Simulation summary

When Zn2SSe (P3m1) is calculated with r2SCAN+D3(BJ), the heat of formation is -0.91 eV per atom.
We ran MACE-MPA-0+D3(BJ) (machine-learned potential) on ScAlTaNbO8 (Cm) and found that its heat of formation is -3.14 eV per atom.